Calculated properties

Zr2ZnAl3 (space group R-3m) | r2SCAN+rVV10 | magnetic moment per atom: 0.0 Bohr magnetons per atom
K₂Ba₂O₃ (space group R-3m, #166) | r2SCAN | magnetic moment per atom: 0.0 Bohr magnetons per atom
NaPb₃O₆ (space group R3, #146) | vdW-DF-cx | magnetic moment per atom: 0.0 Bohr magnetons per atom
RhTaO4 (space group I41md) | r2SCAN | magnetic moment per atom: 0.0 Bohr magnetons per atom